Calculated properties

At the RPBE//rev-vdW-DF2 level, the reaction HI* → H* + I* on Mo(110) precovered with 2.3 (Cp) per nm² (surface cell area 1.75 nm²) (remark: the saddle is mainly another motion than the bond's breaking) shows an energy barrier for the surface reaction from the adsorbed initial state of 0.08 eV and a transition-state energy relative to the separately adsorbed products of 2.53 eV. According to r2SCAN ΔSCF, an In atom (neighbours O at 2.11, 2.16, 2.17, 2.23, 2.39 and 2.41 Å; nearest metal Ga at 3.06 Å; 3.08 Å from the defect) at interstitial H (charge +1; as a hydroxyl; nearest metals Ga at 2.5 Å, In at 2.6 Å, In at 2.8 Å, In at 3.1 Å and In at 3.3 Å) in amorphous In-Ga-Zn oxide (In:Ga:Zn = 3:2:1) (remark: not checked against measurements; a learned potential made the glass; without the cell's charged background, about 0.2 eV higher per unit of positive charge) has an In 3d chemical shift in binding energy, referenced to the average of all In sites in the defect-free film of 0.63 eV. According to r2SCAN ΔSCF on r2SCAN+rVV10 geometries, a C atom (bonded to O and Mo; one of 5 alike) of intact adsorbed Mo(CO)6 on clean (100)-oriented MgO surface (adsorbate coverage of 0.71 per nm²) (remark: not checked against measurements; a bond of the surface opens; less sure, as electrons probably drifted into a level that the hole pulls down) has a C 1s CLS relative to the C bonded to O and Mo in gas-phase molybdenum hexacarbonyl of -2.29 eV and a final-state (screening) part of the C 1s shift (relative to C bonded to O and Mo in gaseous hexacarbonylmolybdenum) of -1.19 eV. At the TASK on r2SCAN geometries level, heavily doped BP (F-43m) with 1.56% substitution of P by Si ([Si] = 6.7×10²⁰ cm⁻³) (periodic dopants in the neutral charge state, lattice vectors of the r2SCAN-relaxed undoped host, spin-orbit effects omitted) (remark: not checked against measurements) shows a band velocity at the Fermi surface normalized to the undoped band's (corrected for the dopant array's band folding) of 0.96, a spectral weight of the unfolded band at the Fermi surface of 91 %, a proportion of the band's wavefunction weight on Si sites at E = EF of 2.9 % and a projected weight of the undoped band on the atom to be replaced, at the Fermi surface of 0.9 %. According to rev-vdW-DF2, Ru(cyclo[CH2CHCHCHCHCH])(CO)3 adsorbed on Al/Ru-terminated RuAl(110) (remark: a ligand is bound by another atom than usual) has a longest C-C bond length in the adsorbate of 1.53 Å, a max. C-O bond length (adsorbate) of 1.25 Å and an intra-adsorbate Ru–O bond length of 2.35 Å. At the HSE06 hybrid DFT level, Ni in an interstitial position in monoclinic HfO2 (lowest formation energy configuration for each q) (remark: not checked against measurements) shows a double donor level (+2/+1) above Ev of 2.70 eV, a pressure coefficient of ε(+2/+1) − EV of 0 meV/GPa and a pressure coefficient of the (+2/+1) transition level relative to the conduction band, as depth below the CBM of 1 meV/GPa. According to HSE06 ΔSCF, a Hf atom (bonded to 6 O at 2.05 to 2.27 Å and 1 F at 2.12 Å; bonded to the added F; 1.5 Å into the amorphous HfO2 from the interface) at an O vacancy with added F (charge +1; 0.1 Å into the amorphous Al2O3 from the interface) in a stack of amorphous HfO2 on amorphous Al2O3 (remark: atoms' shifts narrowly missed their lab check; one small model of the interface; includes a wider rearrangement of the stack; atoms move off their sites; the frozen core made Hf's shifts 21% too large in test molecules) has a ΔEB(Hf 4f) referenced to the average line position inside the a-HfO2 layer without the defect of 0.53 eV. At the DFT (PBEsol) level, Sn substituting for Rh at the Σ3 (111)[1-10] symmetric tilt grain boundary in CsCl-type RhAl (one solute atom per 0.61 nm²) (remark: not checked against measurements; the fracture surfaces are metastable) shows a Rice-Wang change in work of separation per solute atom, solute left in its as-cleaved position (negative if embrittling) of -2.29 eV.